DFT-PBEsol predicts that Al₅CuY₃ (space group P6̄2m, hexagonal) has a density of electronic states g(E) within roughly 0.2 eV on either side of the Fermi level of 0.418 states/eV per atom, an arithmetic mean of the Voigt and Reuss shear moduli of 57.11 GPa, a Hill Young's modulus E_H of 139.6 GPa, a c11 of 142.4 GPa, a c12 of 51.39 GPa and a c13 of 57.64 GPa.